## Rb2PbO3 [C2/m, No. 12]
DFT (r2SCAN) results
theoretical density: 6.53 g/cc
E_hull (compound itself excluded from the hull): 51 meV atom⁻¹
E_coh: 3.42 eV/atom
experiment: Rb2PbO3 (Pnma): density 5.84 g/cm³ (single crystal, X-ray density, X-ray diffraction)

## ThOs2P2 [Pnma]
DFT (r2SCAN) results
theoretical density: 13.50 g/cc
E_hull (compound itself excluded from the hull): 14 meV atom⁻¹
E_coh: 6.69 eV/atom